Calculations on tetragonal Se7S (space group I4/mmm) with GGA-PBEsol (remark: doubtful: it includes the strain energy of another functional's geometry) yield a ΔE_mix vs. Cmmm S and Cmmm Se of 7.188 meV/atom.